Ta<sub>4</sub>ZnGaC<sub>2</sub> (11-20) [P-6m2] (d<sub>slab</sub> = 6.2 Å) was studied in r2SCAN+SOC, where its computed VBM–CBM gap equals 0.00 eV.

Within GGA-PBEsol, Al<sub>Ge</sub> in Co<sub>2</sub>Ge [P4/nmm] (1 of 8 replaced) is found to have a ΔE<sub>sub</sub> of 0.11 eV.

Within GGA-PBEsol, the (001) surface of TiMnO4 [P2/c] (7.3 Å film) (remark: not the ground state) is found to have a surface energy σ of 1.43 J/m^2.

The (100) surface of InAl4Sb5 [I-4] (9.8 Å film) was studied in HISS+SOC, where its computed smallest direct gap equals 0.933 eV.

Within r2SCAN+rVV10, N<sub>O</sub> (site 2 of 3) in ZrMoO<sub>5</sub> [C2/c] (dopant: N, 5%) is found to have a total magnetic moment per cell of 1 Bohr magnetons and a max. atomic spin moment m<sub>s</sub> of 0.745 Bohr magnetons.

As substituting for N (site 3 of 4) in Ga2Al3N4P [R3m] (1 in 12) was studied in optB88-vdW (remark: doubtful: it includes the strain energy of another functional's geometry), where its ΔE<sub>sub</sub> equals 2.61 eV.

Within LDA, a neutral Ni vacancy (site 2 of 3) in Ca2Ni4ZnP3 [P-4m2] (30-atom cell, from the pure elements) (remark: doubtful: it includes the strain energy of another functional's geometry) is found to have a defect formation enthalpy ΔH<sub>f</sub> of 1.25 eV.

Within rVV10, Sr<sub>2</sub>RuH<sub>6</sub> (111) [Fm-3m] (d<sub>slab</sub> = 13.0 Å) is found to have an electron affinity (EA) of 1.28 eV.

Within vdW-DF-cx, an isolated sheet of ordered In<sub>0.5</sub>Ga<sub>0.5</sub>S [P6<sub>3</sub>mc] (3L) is found to have an electron effective mass m* of 0.20 m0.

Within TASK, ordered BaSe<sub>0.5</sub>Te<sub>0.5</sub> (010) [Pmmn] (d<sub>slab</sub> = 10.2 Å) is found to have a computed VBM–CBM gap of 3.09 eV.

In<sub>2</sub>Ga<sub>3</sub>P<sub>2</sub>Sb<sub>3</sub> (010) [Cm] (d<sub>slab</sub> = 8.5 Å) was studied in GGA-PBEsol, where its electron affinity (EA) equals 4.00 eV.

Within DD-RSH-CAM, scheelite-type HfGeO<sub>4</sub> is found to have a computed width of the largest electronic gap close to E<sub>F</sub> of 7.763 eV and a computed E<sub>gap</sub> (HOMO-LUMO) of 7.763 eV.

Ba<sub>3</sub>MgCd<sub>3</sub>Au<sub>4</sub> [Cm] was studied in GGA-PBEsol, where its density of states N(E) averaged over approximately E<sub>F</sub> ± 0.4 eV equals 0.520 states/eV per atom and its excess enthalpy over a mechanical mixture of Immm Ba<sub>3</sub>Mg<sub>4</sub>Au<sub>4</sub> and Immm Ba<sub>3</sub>Cd<sub>4</sub>Au<sub>4</sub> equals -5.846 meV per atom.

Within GGA-PBEsol, the (11-20) surface plane of La2FeSnO6 [No. 148] (11.6 Å thick) (remark: not the ground state) is found to have a surface energy σ of 0.61 J/m^2.

Pb<sub>Bi</sub> (12-fold site) in Ba<sub>2</sub>GaBi<sub>5</sub> [I4mm] (1 of 20 replaced) was studied in GGA-PBEsol, where its a-axis lattice constant equals 6.975 Å, its unit-cell edge length c equals 10.59 Å, its average distance from the impurity site to the 12 nearest atoms equals 3.639 Å and its ΔV<sub>atom</sub>/V<sub>atom</sub> equals 0.762 %.

A neutral Sc vacancy (site 1 of 2) in Sc2TaNbO8 [C2] (24-atom cell) was studied in sX-LDA (remark: doubtful), where its computed width of the largest electronic gap close to E<sub>F</sub> equals 1.597 eV.

Within HSE, Ru<sub>4</sub>NiAl<sub>5</sub> [P4/mmm] (remark: doubtful: it includes the strain energy of another functional's geometry) is found to have an E<sub>form</sub> of -0.83 eV per atom.

Within HSE, O<sub>F</sub> in BaRhF<sub>6</sub> [R-3m] (dopant: O, 8.33%) is found to have a total magnetic moment per cell of 3 Bohr magnetons and a max. atomic spin moment m<sub>s</sub> of 0.894 Bohr magnetons.

Br substituting for B in TiB [Pnma] (1 in 16) was studied in GGA-PBEsol, where its ΔE<sub>sub</sub> equals 3.19 eV.

Li<sub>3</sub>LaAg<sub>4</sub> [C2/m] was studied in r²SCAN, where its density of states N(E) averaged over approximately E<sub>F</sub> ± 0.4 eV equals 0.415 states/eV per atom.

Ag<sub>8</sub>Cu (0001) [R-3] (d<sub>slab</sub> = 6.9 Å) was studied in r²SCAN, where its mean nearest-neighbour distance equals 2.810 Å, its extent of the slab's atomic coordinates along the surface normal equals 4.562 Å and its shortest interatomic distance d<sub>min</sub> equals 2.805 Å.

Within HSE, Hf<sub>4</sub>NiGe<sub>4</sub> (110) [C2/m] (d<sub>slab</sub> = 3.5 Å) is found to have a density of states N(E) averaged over approximately E<sub>F</sub> ± 0.2 eV of 0.501 states/eV per atom.

Within WC, CsNa<sub>2</sub>TaSeS<sub>3</sub> [Cm] (remark: doubtful: it includes the strain energy of another functional's geometry) is found to have an excess enthalpy over a mechanical mixture of I-42m CsNa<sub>2</sub>TaS<sub>4</sub> and I-42m CsNa<sub>2</sub>TaSe<sub>4</sub> of -1.488 meV per atom.

Within HSE, Mn2Ge [I4/mmm] is found to have a computed VBM–CBM gap of 0.00 eV.

Cd<sub>Ga</sub> (site 3 of 4) in CaNi<sub>4</sub>Ga<sub>8</sub> [C2/m] (1 of 16 replaced) was studied in N12, where its density of states N(E) averaged over approximately E<sub>F</sub> ± 0.4 eV equals 0.390 states/eV per atom.

Within SOGGA, Ag<sub>2</sub>NiAlTe<sub>4</sub> [C2] is found to have a density of states N(E) averaged over approximately E<sub>F</sub> ± 0.4 eV of 0.633 states/eV per atom.

Within HSE, P<sub>C</sub> in ζ-Fe2N-type W<sub>2</sub>C (1 of 8 replaced) is found to have a ΔE<sub>sub</sub> of 2.53 eV.

Ba<sub>2</sub>Sr<sub>2</sub>P<sub>2</sub>O (100) [I4/mmm] (d<sub>slab</sub> = 9.6 Å) was studied in LDA, where its valence band maximum below the vacuum level equals 2.46 eV.

The (11-20) surface of Mg7Pd2Ag [P3m1] (9.2 Å film) was studied in optPBE-vdW (remark: doubtful: it includes the strain energy of another functional's geometry), where its surface energy σ equals 0.76 J/m^2.

A neutral F vacancy in SrPdF6 [R-3] (32-atom cell, from the pure elements) was studied in WC (remark: doubtful: it includes the strain energy of another functional's geometry), where its defect formation enthalpy ΔH<sub>f</sub> equals 2.61 eV.

Within HSE, the (110) surface of Zr3PtN [Cmcm] (6.4 Å film) is found to have a density of states N(E) averaged over approximately E<sub>F</sub> ± 0.2 eV of 0.449 states/eV per atom.

Cd<sub>Ti</sub> in L12 TiPd<sub>3</sub> (1 of 8 replaced) was studied in GGA-PBEsol, where its density of states N(E) averaged over approximately E<sub>F</sub> ± 0.4 eV equals 0.330 states/eV per atom.